Computed values

We ran r2SCAN+rVV10 on a C atom (in a molecule with no bond to the surface; bonded to H, 2 C and Ru; C-C 1.43 to 1.52 Å, C-Ru 2.18 Å; one of 4 alike) of intact adsorbed (benzene)(1,3-cyclohexadiene)ruthenium on SiO₂ (amorphous, 4.1 surface OH per nm²) (coverage 0.69 per nm²) (remark: one small patch, and a learned potential made the glass; the surface is metastable, as it has a lower form) and found that its bonded C–H distance is 1.09 Å and its height z (z = 0 at the top heavy atom of the adsorbate-free surface) is 2.4 Å.